Calculated properties

Q: What does PBEsol+D3(BJ) give for Zn6S4SeTe (P3m1)?
A: The computed energy band gap is 0.17 eV.

Q: What does AM05 give for Cs2SrV4O12 (P4/mmm) (-3% uniaxial strain along [001])?
A: The directionally averaged hole effective mass (harmonic mean) is 2.389 m0.